{"formula": "C3H4KN7O", "sg": "P2_1", "xc": "r2SCAN+rVV10", "conduction-band mass along the layers [m₀]": 6.2, "conduction-band density-of-states effective mass [m₀]": 5.2, "effective density of states for electrons at room temperature [cm⁻³]": 2.9e+20, "energy distance from the lowest conduction band to the next [eV]": 0.00, "effective hole mass [m₀]": 7.0, "in-plane hole effective mass m*h,∥ [m₀]": 10}
{"formula": "WMo2Te2Se4", "sg": "P3m1", "xc": "HSE06", "calculated Eg^dir [eV]": 0.95, "calculated energy gap including spin-orbit interaction [eV]": 0.76, "calculated SOC-corrected minimum direct gap [eV]": 0.76}
{"formula": "Mg6Ga5Sn", "sg": "Immm", "xc": "r²SCAN", "bare intraband plasma frequency ħω_p [eV]": 9.28, "smallest eigenvalue of the unscreened plasma frequency tensor [eV]": 8.50, "lowest plasmon energy [eV]": 13.17, "−ε′/ε″ (633 nm)": 0.33, "solar absorptance αs (opaque) [%]": 17, "T_vis of a 10 nm film [%]": 16}
{"formula": "SrIrCuGa", "sg": "R3m", "xc": "r²SCAN", "hyperbolic bandwidth [eV]": 0.00, "average interband contribution to Im(ε) in the 800–2500 nm range": 22}
{"formula": "CuPtSnS4", "sg": "Imma", "xc": "r²SCAN", "N(EF) with SOC [per eV per atom]": 0.37}
{"formula": "W8Mn", "sg": "I4/mmm", "xc": "r²SCAN", "volume-specific absorption cross-section σ_abs/V of a small sphere in H₂O (400–700 nm) [μm²/μm³]": 11, "volume-specific absorption cross-section σ_abs/V of a small sphere in H₂O (700–1350 nm) [μm²/μm³]": 4.1}
{"formula": "PaCl3", "sg": "Cmcm", "xc": "HSE06", "calculated band gap [eV]": 1.38}
{"formula": "Sm(HSeO3)(SeO3)·2H2O", "sg": "P2_12_12_1", "xc": "r2SCAN+rVV10", "n(Sm 5d) per atom summed over filled states": 1.2, "occupied Sm 5d band center relative to the valence band maximum [eV]": -3.25, "n(H 1s) per atom summed over filled states": 0.4, "occupied H 1s band center relative to the valence band maximum [eV]": -6.60, "n(Se 4p) per atom summed over filled states": 2.1, "occupied Se 4p band center relative to the valence band maximum [eV]": -4.59}
{"formula": "SrZrV2O8", "sg": "C2/m", "xc": "r2SCAN shifted to the HSE06 gap", "zero-frequency electronic refractive index": 1.95, "high-frequency dielectric constant": 3.79, "index of refraction at 589 nm": 2.00, "long-wavelength birefringence": 0.061, "589 nm birefringence": 0.059, "Abbe number": 25}
{"formula": "Ca2Ni2Zn15", "sg": "R-3m", "xc": "r²SCAN", "magnitude of the Ni quadrupole coupling constant [MHz]": 5.66, "highest ν_NQR(Ni) [MHz]": 2.83}
{"formula": "Hf4AuZn3", "sg": "Pmm2", "xc": "r²SCAN", "average Bader volume of Hf [Å³]": 16.8, "average Bader volume of Au [Å³]": 24.7, "average Bader volume of Zn [Å³]": 18.6}
{"formula": "HgCo(SeCN)4", "sg": "I-4", "xc": "r²SCAN", "electron effective mass m* [m₀]": 7.00}
{"formula": "TiCoRuGa", "sg": "F-43m", "xc": "r²SCAN", "n(Ti 3d) per atom summed over filled states": 2.8, "centroid of the occupied Ti 3d PDOS (EF = 0) [eV]": -2.76, "n(Co 3d) per atom summed over filled states": 7.9, "centroid of the occupied Co 3d PDOS (EF = 0) [eV]": -2.12, "n(Ru 4d) per atom summed over filled states": 7.5, "centroid of the occupied Ru 4d PDOS (EF = 0) [eV]": -2.94}
{"formula": "ordered Mg0.5Hg0.5Se", "sg": "Pmn2_1", "xc": "r2SCAN+rVV10", "bulk-to-shear modulus ratio": 3.59, "longitudinal sound velocity [km/s]": 3.47, "transverse acoustic velocity [km/s]": 1.57, "mean sound speed [km/s]": 1.77, "Debye temperature θD [K]": 174, "κL,min [W/mK]": 0.40}
{"formula": "Tl2PbCrCl6", "sg": "P-1", "xc": "r2SCAN+U+rVV10", "Tl-site Vzz [×10²¹ V/m²]": 2.73, "electric field gradient asymmetry η at the thallium nucleus": 0.95, "Pb-site Vzz [×10²¹ V/m²]": -11.3, "electric field gradient asymmetry η at the lead nucleus": 0.17, "Cr-site Vzz [×10²¹ V/m²]": -6.92, "electric field gradient asymmetry η at the chromium nucleus": 0.04}
{"formula": "AgGaSn", "sg": "Cm", "xc": "r²SCAN", "n(Sn 5s) per atom summed over filled states": 1.6, "centroid of the occupied Sn 5s PDOS (EF = 0) [eV]": -6.74, "n(Sn 5p) per atom summed over filled states": 2.5, "centroid of the occupied Sn 5p PDOS (EF = 0) [eV]": -3.28}
{"formula": "Ba3InIr2O9", "sg": "P6_3/mmc", "xc": "r²SCAN", "ρ × λ (worst axis) [×10⁻¹⁶ Ω m²]": 357}
{"formula": "Ca3YbSb3", "sg": "Cc", "xc": "r2SCAN+rVV10", "Yb spin moment magnitude (with SOC) [μB]": 0.31}
{"formula": "BaRhIn4", "sg": "Pmma", "xc": "r²SCAN", "ε2 at 0.5 eV excluding the intraband (Drude) term": 33, "ε2 at 0.75 eV excluding the intraband (Drude) term": 24, "ε2 at 1 eV excluding the intraband (Drude) term": 28, "ε2 at 1.25 eV excluding the intraband (Drude) term": 38, "ε2 at 1.5 eV excluding the intraband (Drude) term": 36, "ε2 at 2 eV excluding the intraband (Drude) term": 24}
{"formula": "Fe2CoAl2B2", "sg": "Cmmm", "xc": "r2SCAN with spin–orbit coupling", "MAE/V [MJ/m³]": 0.071, "E_MAE [meV per magnetic atom]": 0.010}
{"formula": "KBCF6", "sg": "P21/c", "xc": "r2SCAN shifted to the HSE06 gap", "absorption threshold for vertical transitions at α = 1 μm⁻¹ [eV]": 9.56, "calculated optical absorption onset relative to Eg [eV]": 0.36, "absorption threshold for vertical transitions at α = 10 μm⁻¹ [eV]": 10.14, "α_direct at λ = 589 nm [per μm]": 0.00, "ideal solar cell efficiency for a 0.5 μm thick absorber with direct absorption only [%]": 0.0}
{"formula": "K3LaP2S8", "sg": "P2_1/c", "xc": "r2SCAN+rVV10", "energy above the hull (EAH) [meV atom⁻¹]": 0.0, "cohesive energy Ec [eV atom⁻¹]": 4.05, "mass per unit volume [g/cm3]": 2.62}
{"formula": "Ba2H3At", "sg": "P-3m1", "xc": "r2SCAN shifted to the HSE06 gap", "index of refraction at 589 nm for light polarized perpendicular to the c-axis": 2.21, "RI at 589 nm (along c)": 2.18}
{"formula": "RhIr2Zn5", "sg": "I4/mmm", "xc": "r²SCAN", "K0 [GPa]": 194}